Computed values

A Cr dopant on a Mg site (CrMg) in ZnMgSe₂ in No. 115 (ordered alloy) was studied in r2SCAN+rVV10 with HSE06 band edges (remark: this method missed its lab check), where its lowest stable charge equals -1 e.
Within DD-RSH-CAM, a N dopant on an O site (NO) in hafnon (HfSiO₄) (remark: a further charge may be stable; this method missed its lab check) is found to have a lowest stable charge of -1 e.
Within r2SCAN with HSE06 band edges, a Pd dopant on a Ga site (PdGa) in AlGa₃P₄ in No. 215 (ordered alloy) (remark: a charge may not be stable) is found to have a lowest stable charge of -3 e.
Ce on Ba's site in tetragonal BaTiO3 in P4mm was studied in r2SCAN with HSE06 band edges (remark: the perfect host is probably unstable at 0 K; a lower state may be missing; a further charge may be stable; not checked against measurements), where its lowest stable charge equals 0.00 e.
A Nb dopant on a Si site (NbSi) in Si₂CN₄ in No. 41 was studied in DD-RSH-CAM (remark: a further charge may be stable; the carriers may be the host's own; a charge may not be stable; this method missed its lab check), where its lowest stable charge equals -3 e.
Within r2SCAN with HSE06 band edges, Ag on Be's site in wurtzite BeO in P63mc (remark: a further charge may be stable; this method missed its lab check) is found to have a lowest stable charge of -3 e.
Within HSE06, an Y dopant on a Mg site (YMg) in CdMg₃Te₄ in No. 215 (ordered alloy) (remark: this method missed its lab check) is found to have a lowest stable charge of -1 e.
An interstitial K atom (Kᵢ) in Al₇BN₈ in No. 8 (ordered alloy) was studied in HSE06 (remark: a lower state may be missing; the guest may have taken a host atom's site; the carriers may be the host's own; a further charge may be stable; this method missed its lab check), where its lowest stable charge equals 0.00 e.
A Sb dopant on a Mg site (SbMg) in Zn₃MgSe₄ in No. 215 (ordered alloy) was studied in r2SCAN with HSE06 band edges, where its lowest stable charge equals -1 e.
A Pt dopant on an Al site (PtAl) in AlIn₃As₄ in No. 215 (ordered alloy) was studied in r2SCAN+rVV10 with HSE06 band edges, where its lowest stable charge equals -1 e.
A Pb dopant on a Hf site (PbHf) in CdI2-type HfS₂ was studied in HSE06, where its lowest stable charge equals -2 e.
Within r2SCAN+rVV10 with HSE06 band edges, Gd on Mo's site in 2H-MoSe2 in P63/mmc (remark: a charge may not be stable; this method missed its lab check) is found to have a lowest stable charge of -3 e.
Within DD-RSH-CAM, an interstitial Au atom (Auᵢ) in rutile MgF₂ (remark: a further charge may be stable; a lower state may be missing; this method missed its lab check) is found to have a lowest stable charge of -1 e.
Interstitial Pt in ZrSiO4 in I41/amd was studied in HSE06 (remark: a further charge may be stable; a lower state may be missing; a charge may not be stable; the carriers may be the host's own; this method missed its lab check), where its lowest stable charge equals -3 e.
Within HSE06, In on Dy's site in Dy2O3 in Ia-3 (on the 8a site with 6 O neighbours at a mean 2.28 Å) (remark: a further charge may be stable) is found to have a lowest stable charge of -2 e.
N on Se's site in orthorhombic Sb2Se3 in Pnma (on the 4c site with 3 Sb neighbours at a mean 2.87 Å) was studied in r2SCAN+rVV10 with HSE06 band edges (remark: a further charge may be stable; this method missed its lab check), where its lowest stable charge equals -1 e.
Na at the Sc position in bixbyite scandium(III) oxide (at the 8a Wyckoff position with 6 O nearest neighbours, average distance 2.12 Å) was studied in DD-RSH-CAM (remark: a further charge may be stable), where its lowest stable charge equals -2 e.
Within r2SCAN with HSE06 band edges, interstitial Ru in MgAl2O4 spinel in Fd-3m (remark: a lower state may be missing) is found to have a lowest stable charge of -2 e.
A W dopant on an Al site (WAl) in Al₃InAs₄ in No. 215 (ordered alloy) was studied in HSE06, where its lowest stable charge equals -1 e.
Within DD-RSH-CAM, a Pd dopant on an Al site (PdAl) in AlGa₇As₈ in No. 216 (ordered alloy) (remark: a lower state may be missing) is found to have a lowest stable charge of -2 e.
Within r2SCAN with HSE06 band edges, Nb on Mg's site in MgZn7Se8 in F-43m (an ordered alloy) (remark: a further charge may be stable) is found to have a lowest stable charge of 0.00 e.
Within DD-RSH-CAM, a Nb dopant on an Al site (NbAl) in CuAu-ordered AlGaAs₂ (ordered alloy) is found to have a lowest stable charge of 0.00 e.
A Re dopant on a Ta site (ReTa) in ferroelectric TaLiO₃ was studied in HSE06 (remark: a charge may not be stable), where its lowest stable charge equals -2 e.
A Cu dopant on an Al site (CuAl) in Al₃InP₄ in No. 215 (ordered alloy) was studied in r2SCAN with HSE06 band edges (remark: this method missed its lab check), where its lowest stable charge equals -2 e.